| Crystal | Space group | Case | Functional | Remark | Result |
|---|---|---|---|---|---|
| ferroelectric LiTaO3 | R3c | P on O's site | DD-RSH-CAM | - | dNN(P–O) at q = +7 1.52 angstrom; P dopant offset from the lattice site at q = +7 2.09 angstrom; dNN(P–O) at q = +3 1.60 angstrom; P dopant offset from the lattice site at q = +3 1.39 angstrom; dNN(P–Li) at q = -1 2.23 angstrom; P dopant offset from the lattice site at q = -1 0.49 angstrom |
| neutral Si atom interacting with a neutral Ti atom in vacuum | - | lowest-energy state found, with respect to the isolated atoms | scalar-relativistic CCSD(T) | not checked against measurements; less sure, as one determinant describes the pair poorly | energy relative to the separated atoms at R = 0.9 Å 113.6 eV |
| previously adsorbate-free (110) face of rutile-structure SnO2 loaded with 3.1 HCl per square nanometer | - | removal of one surface atom as H2O(g), in-plane supercell area: 1.29 nm2 | HSE06//r²SCAN+rVV10 | not checked against measurements; an upper bound; sensitive to the slab's thickness | lowest-energy removal cost among the sites examined, any ligands taken off the surface 3.30 eV |
| bare amorphous InGaZnO4 | - | Si atom (bonded to 4 Cl, and to O of the surface) of intact adsorbed SiCl4, coverage 0.86 per nm² | PBEsol ΔSCF on r²SCAN+rVV10 geometries | its lab check passed, but had no case like this; one small patch, and a learned potential made the glass; at best metastable, as a reacted form is lower | Si 2p3/2 XPS binding energy referred to the vacuum level of the surface before adsorption and calibrated to a single measured peak 108.99 eV |
| neutral S atom interacting with a neutral Rh atom in vacuum | - | energetically lowest electronic state obtained | scalar-relativistic r²SCAN | - | HOMO level at 0.25 Å separation -5.95 eV; HOMO level at 0.3 Å separation -6.04 eV; HOMO level at 0.35 Å separation -6.29 eV; HOMO level at 0.4 Å separation -5.92 eV; HOMO level at 0.45 Å separation -5.99 eV; HOMO level at 0.5 Å separation -6.34 eV |
| Mo(110) under a methylated silica monolayer that faces it with 2 metal-bound oxygens and 2 hydroxyl groups per Si8O12 cell | - | low-k model surface | rev-vdW-DF2 | not checked against measurements; an idealized interface | energy gained as the hydroxylated monolayer bonds to the metal and releases H2 (positive if favorable) 0.682 J/m² |
| hydroxylated α-cristobalite SiO2(101) with 4.9 single silanols per nm² | - | reaction O-Zr(C5H5)(NMe2)2* + H → O-Zr(C5H5)(NMe2)* + HNMe2 (ligand's removal by a hydrogen atom; following O-H* + ZrCp(NMe2)3 → O-Zr(C5H5)(NMe2)2* + HNMe2; the grafted Zr is bonded to one O of the surface), 1.63 nm² simulation cell | ωB97M-V//r²SCAN+rVV10 | not checked against measurements; the surface has already gained unpaired spins | activation barrier relative to the adsorbed state 0.13 eV |
| amorphous form of Ga2O3 | - | Ga atom (neighbours O at 1.89, 1.93, 1.96, 1.96 and 2.00 Å; nearest metal Ga at 2.89 Å; 5.22 Å from the defect) at an O vacancy holding two H (charge +1; as one H on metal and a hydroxyl; the missing O was bonded to 3 Ga; nearest metals Ga at 2.0 Å, Ga at 2.2 Å, Ga at 2.6 Å, Ga at 2.7 Å and Ga at 2.9 Å) | LAK on r²SCAN geometries | not checked against measurements; a learned potential made the glass; the isotropic part lacks core polarization; this form is never the stable one in HSE06 | isotropic ⁶⁹Ga hyperfine interaction A_iso 78.0 MHz; smallest-magnitude principal value of the ⁶⁹Ga hyperfine tensor 74.2 MHz; ⁶⁹Ga hyperfine tensor eigenvalue of second-largest magnitude 74.2 MHz; largest-magnitude principal value of the ⁶⁹Ga hyperfine tensor 85.6 MHz |
| bare (110) face of tungsten | - | reaction Et2S → C4H9S* + H* (by C-H scission; Et2S = diethyl sulfide), 1.13 nm² periodic slab model | r²SCAN+rVV10 | - | dTS(C–H) of the bond cleaved in the reaction 1.49 angstrom; TS imaginary frequency (lower bound) 1100 cm⁻¹; ZPE(TS) − ZPE(separated reactants) -0.16 eV |
| amorphous indium gallium zinc oxide with an atomic ratio of In:Ga:Zn = 2:1:1 | - | O atom (bonded to 3 In and 1 Zn; 3.10 Å from the defect) at interstitial H (charge -1; as H on metal; nearest metals In at 1.8 Å, Ga at 2.4 Å, In at 2.6 Å, In at 3.2 Å and Zn at 3.4 Å) | LAK on r²SCAN geometries | such values missed their lab check; a learned potential made the glass; usually not the lowest form at this charge; includes a lasting rearrangement of the glass | electric quadrupole coupling constant C_Q of the O-17 nucleus 2.72 MHz |
| gas-phase dissociative electron attachment e⁻ + CHCl=CHCl → CHClCCl + H⁻ | - | parent molecule: (Z)-1,2-dichloroethylene | B2GP-PLYP-D3(BJ)//ωB97X-D3(BJ) | not checked against measurements | Eth (thermochemical, 0 K) 4.09 eV |
| the gas-phase dissociation MgCl(OMe)⁺ → Mg(OMe)⁺ + Cl | - | - | ωB97M-V//ωB97X-D3(BJ) | not checked against measurements | dissociation energy at 0 K 2.69 eV |
| hydroxylated m-ZrO2(-111), bridging OH coverage 4.5 nm⁻² | - | tetrakis(dimethylamido)hafnium adsorbed on a full inhibitor layer of bis(dimethylamino)dimethylsilane (bound by SiMe2(NMe2)2 + H* → SiC4H12N* + C2H7N; 2.3 per nm²), less one molecule per cell,, 1.33 nm² periodic slab model | ωB97M-V//r²SCAN+rVV10 | not checked against measurements | adsorption energy for molecular (undissociated) adsorption, negative if favourable -2.29 eV |
| unmodified HfO2(-111) in the monoclinic phase | - | ordered monolayer of the phosphonic acid C2H7O3P (R-PO(OH)2 → RPO3H* + H*, R = ethyl, H* on a surface anion), 2-molecule cell, 4.58 molecules/nm² | rev-vdW-DF2 | a proton has passed between the heads, so the equation gives their average form | average number of bonds anchoring the adsorbate to the surface 1.5 per molecule; average O(molecule)–Hf(surface) bond distance 2.16 angstrom |
| adsorbate-free Ru (0001) facet | - | C atom (bonded to H and 2 C, and to 3 Ru of the surface; one of 2 alike) of intact adsorbed MgCp2, θ = 0.99 nm⁻² | r²SCAN ΔSCF on r²SCAN+rVV10 geometries | its lab check passed, but had no case like this; partly dissociated, with a bond stretched by over 18% | Fermi-referenced C 1s XPS binding energy calibrated to a single measured peak 284.93 eV |
| H⁻ production by DEA to gas-phase CHClBr2 with CClBr2 as the neutral fragment | - | - | CCSD(T)//ωB97X-D3(BJ) | not checked against measurements | Eth (thermochemical, 0 K) 3.25 eV |
| AlI3(a) → AlI2(a) + I(a) on the Al-terminated (110) face of Al3Ta | - | - | rev-vdW-DF2 | this method missed its lab check | activation energy from the adsorbed reactant 0.33 eV; ETS relative to the gas-phase reactant -2.33 eV |
| third intermediate in the aqueous cleavage of the Ti-O bond of Ti(OH)3-OTi(OH)3 (a cluster model of TiO2) by two HF | - | 3 further explicit waters, etchant at 1 mol/L, its parts already together, a path on which the metal first binds the new group; at this point: with the bond whole and a new group other than water on the metal | B3LYP-D4/C-PCM | - | Ti(central)–O(leaving) bond length 1.779 angstrom |
| bare (111) face of copper | - | reaction HfI4 → HfI3* + I* at a full inhibitor layer of 3-hexyne (bound by hexyne → C6H9* + ½ H2; 2.7 per nm²), 1.48 nm² slab cell, gas phase at 10 Pa | transition-state theory on r²SCAN+rVV10 | not checked against measurements; the inhibitors move aside, over an unknown barrier; with estimated vibrations | Arrhenius Ea of the reaction from the adsorbed state at 250 °C 0.25 eV; log₁₀ of the Arrhenius prefactor for the surface reaction starting from the adsorbed state, in s⁻¹, at 250 °C 13.1; decadic logarithm of the rate coefficient in s⁻¹ for reaction out of the adsorbed state at 250 °C 10.7; log10(k_rev/s⁻¹) at 250 °C 11.3; log10(r_fwd / s⁻¹) per site at 250 °C, reverse reaction neglected 3.9 |
| B-substituted AlN in the layered hexagonal phase, kept flat, with B at 8.33% cation-site occupancy | - | fully relaxed, single Al44B4N48 SQS | r²SCAN+rVV10 | - | mean net Bader charge of Al 2.52 e; mean net Bader charge of B 2.26 e; mean net Bader charge of N -2.50 e |
| indium gallium oxide (amorphous, 1 In per 2 Ga) | - | O atom (neighbours Ga at 1.86 Å (which has 4 O), Ga at 1.93 Å (5 O), Ga at 1.95 Å (3 O); 4.97 Å from the defect) at an O vacancy (charge +1; the missing O was bonded to 1 In and 2 Ga; nearest metals Ga at 1.7 Å, In at 1.9 Å, Ga at 2.3 Å, In at 2.7 Å and Ga at 3.5 Å) | LAK on r²SCAN geometries | not checked against measurements; a learned potential made the glass; this form is never the stable one in HSE06 | contact hyperfine parameter for O-17 -69.6 MHz; oxygen-17 principal hyperfine parameter A of smallest magnitude -59.0 MHz; ¹⁷O hyperfine tensor eigenvalue of second-largest magnitude -59.1 MHz; ¹⁷O HFC tensor principal value of greatest magnitude -90.7 MHz |
| 4H-silicon carbide | - | P–H complex (P_Si–H_i), Si(h) site, total magnetization 0 μ_B (q = +2) and 1 μ_B (q = +1), metastable structure at q = +2 | DFT (r2SCAN) | one charge is never the lowest (negative U); the pair isn't bound at some charges | ΔQ in the one-dimensional configuration coordinate diagram (+2/+1) 4.06 amu^½ Å; maximum displacement of any atom between the q = +2 and q = +1 geometries 1.35 angstrom |
| CH3Cl adsorbed on Rh(111) | - | - | rev-vdW-DF2 | this method missed its lab check | adsorption energy E_ads (negative = bound) -0.60 eV; formation energy relative to CH4(g), HCl(g) and H2(g) 0.25 eV |
| gas-phase dissociative ionization e⁻ + Si(OH)(OEt) → Si(OEt)⁺ + OH + 2 e⁻ | - | - | B2GP-PLYP-D3(BJ)//ωB97X-D3(BJ) | not checked against measurements | Eth (thermochemical, 0 K) 11.30 eV |